Simulation summary

ordered Ge₀.₁₂₅Si₀.₈₇₅ in #160, lattice fixed to that of SnSi₇ / PET-OMat-S (machine-learned potential) / lowest optical-branch frequency at the BZ center (negative for an imaginary mode): 82.49 cm⁻¹